crystal  case  theory  remark  result
Ge dangling bond (backed by two O and one Ge) with P in place of the Ge near the interface of GeO2 on Ge(001) (model 2)  1.2 Å into the amorphous GeO2 from interface 1  r2SCAN meta-GGA  one site in one model; one charge is only metastable; the defect moves or rebonds away from this site; its depth differs with its charge; the same calculation in HSE06 missed its lab check  (+2/0) charge transition level above the Ge VBM -0.09 eV; (+1/0) charge transition level above the Ge VBM -0.29 eV
near-interface H interstitial in HfO2/Ge(001)  3.8 Å into the amorphous HfO2 from interface 1, the upper (001) face of Ge against HfO2, bonded to 1 O at charge +1, bonded to 3 Hf at charge -1  HSE06 hybrid DFT  one site in one model; a metastable level; includes a wider rearrangement of the stack; its rebonding leaves an atom further out short of a bond; this method missed its lab check  (0/-1) charge transition level above the Ge VBM 0.09 eV; distance of the (0/-1) trap level below EC of Ge 0.57 eV; trap energy ET − EV for the 0/-1 transition, with respect to the a-HfO2 valence band 2.01 eV; trap depth below the conduction band of amorphous HfO2, 0/-1 transition 3.55 eV